At the DFT (PBEsol) level, silicon as a solute on the (0001) face of Ru (ruthenium) in P6_3/mmc, No. 194 (close-packed B step with a triangular microfacet, on unreconstructed stepped (01-19) with terraces averaging 10.5 Å wide between alternating A- and B-type steps, one Si every 8.1 Å along the step) (remark: not checked against measurements) shows a terrace-to-step segregation energy (lowest-energy site on each, positive for enrichment at steps) of 0.35 eV, a step energy change Δβ per unit length (Si moved from terrace to step) of -43 meV/Å, a log10 enrichment factor of the preferred step site over the preferred terrace site from dilute-limit Boltzmann statistics at 25 °C of 5.9, a log10 enrichment factor of the preferred step site over the preferred terrace site from dilute-limit Boltzmann statistics at 200 °C of 3.7 and a log10 enrichment factor of the preferred step site over the preferred terrace site from dilute-limit Boltzmann statistics at 400 °C of 2.6. According to r2SCAN+rVV10, the etch step (*N)2(*NH)SiH + HF(g) → (*N)2(*NH)SiF + H2(g) (HF replacing H) on (0001) face of beta-Si3N4 carrying 6.0 NH2 and 6.0 NH groups per square nanometer (A_cell = 1.50 nm²) (remark: not checked against measurements) has an energy change on adsorption of the intact reactant (negative if bound) of -0.61 eV, an energy of reaction for infinitely separated reactants and products of -1.63 eV, a ΔE (separated reactants → adsorbed products) of -1.70 eV and an energy required to desorb the volatile reaction product of 0.07 eV. According to r2SCAN+rVV10, the reaction SiHCl3(g) → SiCl3* + H* (dissociative adsorption) at two top atoms that surface each other across a trough (bare Si and bare Si) on otherwise H-covered Si(110) (1.25 nm² cell) has a difference in zero-point energy between the transition state and the adsorbed state of -0.08 eV, a ZPE correction to the apparent activation barrier, measured from the separated reactants of -0.08 eV, a zero-point vibrational energy (ZPVE) correction to the adsorption energy of the reactant before it reacts of 0.00 eV and a ZPE correction to the reaction energy, separated reactants → product of 0.02 eV. According to ωB97M-V/SMD//B3LYP-D4, the aqueous cleavage of the Si-H bond of Si(AsH2)(SiH3)(OH)-H (a cluster model of silicon with arsenic) by F⁻ (3 added explicit waters, c(etchant) = 1 mol/L, along the associative path) (remark: this method missed its lab check) has a Gibbs free energy of activation ΔG‡ at 25 °C for the greatest climb from the reactants or any previously reached minimum of 85.6 kJ mol⁻¹, a common logarithm of the transition-state theory (TST) rate per bond per second in 1 molar etchant at 25 °C of -2.2 and a common logarithm of the per-bond second-order rate constant k2 in L mol⁻¹ s⁻¹ (Eyring theory, 25 °C, infinite dilution) of -2.2. At the DFT (r2SCAN) level, an O atom (bonded to 3 In and 1 Zn; 3.83 Å from the defect) at an O vacancy holding one H (charge -1; as H on metal; the missing O was bonded to 4 In; nearest metals In at 1.7 Å, In at 2.2 Å, In at 2.3 Å, In at 2.6 Å and In at 3.7 Å) in In-Ga-Zn oxide (amorphous, 5:1:6 metal atomic ratio) (remark: such values missed their lab check; a learned potential made the glass; it may ionize in a larger cell; metals trap two of the electrons, and in HSE06 such forms are almost never as stable as charge +1) shows a C_Q (e²qQ/h) of ¹⁷O of 0.77 MHz and an asymmetry parameter η of the electric field gradient tensor of 0.42. At the r2SCAN with HSE06 band edges level, substitutional Ru on the Si site in sinoite (disilicon dinitride oxide) (growth conditions chosen to minimise the dopant's formation energy, chemical potentials of 0 eV (Ru) and -1.69 eV (Si) referenced to the elements) (remark: not converged with the cell's size; not checked against measurements) shows an E_form at the VBM (q = +2) of 3.31 eV, an E_form at the VBM (q = +1) of 3.55 eV, an E_form at the VBM (q = 0) of 5.32 eV, an E_form at the VBM (q = -1) of 9.09 eV, an E_form at the VBM (q = -2) of 14.21 eV and a ΔHf (EF = E_VBM + Eg/2) of 5.32 eV. At the r2SCAN-D4/SMD//B3LYP-D4 with no outer waters level, the reaction [Zn(H2O)6]²⁺ + S2O3²⁻ ⇌ [Zn(S2O3)(H2O)5] + H2O in aqueous solution (ligand, in any protonation state: thiosulfate) (remark: the same calculation in ωB97M-V/SMD missed its lab check; the method's mean absolute error on like measurements is 8.8 log units) shows a base-10 logarithm of the binding constant K at 25 °C of 12.1. At the CCSD(T)//PBE0-D3(BJ) level, the gas-phase reaction Ag(NEt2) → AgH + EtN=CHMe (remark: not checked against measurements) shows a ΔrH(298 K) of 34.6 kJ mol⁻¹. According to DFT (r2SCAN), a Zn atom (bonded to 5 O; 3.36 Å from the defect) at interstitial H (charge -1; as H on metal; nearest metals Zn at 1.7 Å, In at 1.9 Å, Zn at 2.6 Å, Zn at 3.4 Å and Ga at 3.4 Å) in amorphous InGaZnO4 (remark: not checked against measurements; a learned potential made the glass; usually not the lowest form at this charge; without the cell's charged background, about 0.2 eV higher per unit of positive charge; with the core hole its sign may differ) has an initial-state chemical shift of the Zn 1s binding energy from its mean in the defect-free film of 0.04 eV and a defect-induced initial-state shift in the Zn 1s binding energy of the same atom of 0.02 eV. At the r2SCAN-D4//ωB97X-D3(BJ) level, the process GeO(g) + e⁻ → Ge⁺(g) + O(g) + 2e⁻ (remark: not checked against measurements) shows a thermochemical threshold at 0 K of 14.71 eV. According to PBEsol on r2SCAN geometries, O_N at the (11-20) prismatic stacking fault in GaN (gallium nitride) in P6_3mc, No. 186 (1/2[1-101] translation, in the +1 charge state) (remark: not checked against measurements) has a ΔE_seg (site adjacent to the fault plane, nearest position, negative = segregation favored) of -0.311 eV. According to hybrid DFT (HSE06), F on O's site next to a vacancy of O in alpha-Al2O3 in R-3c (in its lowest form at each charge) (remark: its two charges lie on unlike sites or axes; not checked against measurements) has a transition level ε(1+/0) measured from the VBM of 6.73 eV, a ∂(ε(+1/0) − E_VBM)/∂P of 22 meV/GPa and a shift per unit pressure of the (+1/0) trap depth measured from the conduction band edge, EC − ET of 29 meV/GPa. At the r2SCAN+rVV10//rev-vdW-DF2 level, the surface reaction Al(CH2CHCH2)(CH3)_ads → Al(CH2CHCH2)_ads + CH3_ads at the Al/Ni-terminated (110) surface of NiAl (remark: this method puts whole depositions too far uphill) shows a reaction energy relative to isolated adsorbed species, without coadsorbate interactions of 0.37 eV. At the CCSD(T)//ωB97X-D3(BJ) level, gaseous Sn(acac) (name: (acetylacetonato)tin) (remark: not checked against measurements; a ground state's spin is unsure) shows an adiabatic electron affinity Eea of 0.53 eV and a VDE (anion) of 0.84 eV. At the r2SCAN-D4//PBE0-D3(BJ) level, the gas-phase reaction Mo(OEt)6 → Mo(OEt)5 + OEt (remark: not checked against measurements) shows a bond dissociation enthalpy, ΔH_298 of 245.8 kJ mol⁻¹. According to PBE0-D3(BJ)//ωB97X-D3(BJ), the gas-phase dissociative ionization e⁻ + CoMe → Co + CH3⁺ + 2 e⁻ (remark: not checked against measurements; the double hybrid and the other functionals disagree) has a thermochemical threshold at 0 K of 12.34 eV. According to ωB97X-D3(BJ), gaseous TaBr5⁻ (doublet, anion of: tantalum pentabromide) has a zero-point energy EZP of 0.103 eV, a harmonic frequency of the softest vibrational mode of 14 cm⁻¹ and a highest vibrational frequency in the harmonic approximation of 269 cm⁻¹. At the DD-r2SCAN level, Mo at an interstitial site in monoclinic hafnium oxide (M_tot = 1 μ_B at q = +5, M_tot = 2 μ_B at q = +4) (remark: the spin is unsure; an unsure charge correction; the host also self-traps holes; such values missed their lab check) shows a vertical photoluminescence energy for hole capture at charge +4 of 0.62 eV and a vertical optical ionization energy, hole to the valence band, initial charge state +5 of 2.60 eV. At the binary-encounter-Bethe (BEB) theory on Hartree-Fock orbitals with an ωB97M-V threshold level, gaseous W(SiMe3)F5 (name: pentafluoro(trimethylsilyl)tungsten) (remark: not checked against measurements; Hartree-Fock's electronic state may differ from DFT's) shows a Maxwell-averaged electron ionisation rate coefficient ⟨σv⟩ at Te = 2 eV of 1.8e-16 m³/s, a Maxwell-averaged electron ionisation rate coefficient ⟨σv⟩ at Te = 3 eV of 1.8e-15 m³/s, a Maxwell-averaged electron ionisation rate coefficient ⟨σv⟩ at Te = 5 eV of 1.5e-14 m³/s and a Maxwell-averaged electron ionisation rate coefficient ⟨σv⟩ at Te = 10 eV of 9.6e-14 m³/s. According to r2SCAN+rVV10, HfO2:Mg (Pca2₁, 6.25% cation-site substitution, 3.12% of O sites vacant for charge balance) (single-domain (111) epitaxial film at 0% in-plane biaxial strain, single Hf30Mg2O62 SQS, 1 ∥ long axis, 3 ∥ polarization defined relative to the fluorite phase) (remark: not checked against measurements) has a piezoelectric modulus d33,f of a laterally clamped film along the surface normal of -0.68 pm/V. At the a collision-limit estimate on PBE0-D3(BJ) level, the gas-phase reaction GaMe2Cl → GaMe2 + Cl (remark: not checked against measurements) shows an upper bound on log10(k∞/s⁻¹) at 200 °C of -33.3, an upper bound on log10(k∞/s⁻¹) at 300 °C of -24.6 and an upper bound on log10(k∞/s⁻¹) at 400 °C of -18.4. According to r2SCAN+rVV10, oxygen adatom on a clean nickel (111) surface (coverage of 1.20 nm⁻²) (remark: this method missed its lab check) has an energy of adsorption, negative when adsorption is favorable of -5.44 eV and a binding energy relative to ½ O2 (negative = more stable than ½ O2) of -2.61 eV. At the r2SCAN+rVV10 level, the reaction B-O + HCl → B-Cl + H-O of one molecule with one B-O bond in BPSG with an atomic ratio B:P:Si = 3:2:14 (modeled as Si28B6P4O75) (at one 1.35 Å bond picked for a low product, with the attacked B bonded to 3 O, and the leaving O to 1 B and 1 Si at an angle of 134° to the bond, with the molecule beside it, before it reacts) (remark: the glass is a bond-switching model) shows a leaving-group distance d(B–O_lg) at the attacked B of 1.35 Å, a B–Cl_mol distance at the attacked B of 3.06 Å, a separation of the migrating hydrogen from the molecule-derived chlorine of 1.30 Å and a distance between the leaving-group oxygen and the transferring hydrogen of 3.59 Å. According to r2SCAN ΔSCF, an O atom (bonded to 1 Ti at 1.96 Å and 2 Hf at 2.14 to 2.17 Å; 2.8 Å from the defect's centre; 1.9 Å into the monoclinic HfO2(010) from the electrode's outer plane) at an N vacancy (in the electrode's outer plane) in a stack of MIM structure with a monoclinic HfO2(010) dielectric, TiN(001) electrodes and 7.5 × 10¹⁴ cm⁻² of excess O (remark: atoms' shifts narrowly missed their lab check; one small model of the interface; includes a wider rearrangement of the stack; atoms move off their sites; the shift's zero is unsure by a few tenths of an eV) has a ΔEB(O 1s) with respect to the mean EB 3 to 5.5 Å from the metal in monoclinic HfO2(010) without the defect of -0.03 eV.